First-principles data

Within r²SCAN, ordered NiGa0.5Al1.5 (space group P-4m2) is found to have an optical dielectric constant (real part, 633 nm) of -7.8 and an imaginary part of the dielectric function at 633 nm of 6.5. GaCr2Se4 (space group Fd-3m) was studied in r²SCAN, where its optical dielectric constant (real part, 633 nm) equals 8.8 and its imaginary part of the dielectric function at 633 nm equals 4.7. TaNbW (space group Cmcm) was studied in r²SCAN, where its optical dielectric constant (real part, 633 nm) equals -0.18 and its imaginary part of the dielectric function at 633 nm equals 22. Within r²SCAN, CaSc3Ga4 (space group P4/mmm) is found to have an optical dielectric constant (real part, 633 nm) of 2.9 and an imaginary part of the dielectric function at 633 nm of 25. La2LuSi2 (space group P4/mbm) was studied in r²SCAN, where its optical dielectric constant (real part, 633 nm) equals 5.1 and its imaginary part of the dielectric function at 633 nm equals 17. CaAu2GaAl (space group P4/nmm) was studied in r²SCAN, where its optical dielectric constant (real part, 633 nm) equals -19 and its imaginary part of the dielectric function at 633 nm equals 16. Within r²SCAN, Ti2VSi6 (space group C222) is found to have an optical dielectric constant (real part, 633 nm) of 10 and an imaginary part of the dielectric function at 633 nm of 18. Within r²SCAN, ordered SrCu2Sn0.5Ge1.5 (space group P-4m2) is found to have an optical dielectric constant (real part, 633 nm) of -7.8 and an imaginary part of the dielectric function at 633 nm of 8.1.